Computed values

oxygen vacancy in amorphous In–Ga–Zn–O (In:Ga:Zn = 3:1:1), sample #6 (168 atoms), Fermi level at the CBM, relative to ½O<sub>2</sub> by HISS (remark: a learned potential made the glass; not checked against measurements) → E<sub>f</sub> at the most stable site (q = +2) 2.40 eV, E<sub>f</sub> at the most stable site (q = 0) 2.82 eV
oxygen vacancy in amorphous In–Ga–Zn–O (In:Ga:Zn = 1:3:2), sample #4 (168 atoms), Fermi level at the CBM, relative to ½O<sub>2</sub> by r²SCAN (remark: a learned potential made the glass; not checked against measurements; corrected for the glass's own relaxation) → E<sub>f</sub> at the most stable site (q = +2) 2.43 eV, E<sub>f</sub> at the most stable site (q = 0) 2.70 eV
O-vacancy defect in an a-Ga-Zn-O film composition of Ga:Zn = 2:1 (atomic), sample #5 (168 atoms), Fermi level at the CBM, relative to ½O<sub>2</sub> by HISS (remark: a learned potential made the glass; not checked against measurements) → E<sub>f</sub> at the most stable site (q = +2) 4.26 eV
oxygen vacancy point defect in non-crystalline InGaZnO<sub>4</sub>, sample #5 (168 atoms), Fermi level at the CBM, relative to ½O<sub>2</sub> by HSE06 (remark: a learned potential made the glass; not checked against measurements) → E<sub>f</sub> at the most stable site (q = 0) 2.71 eV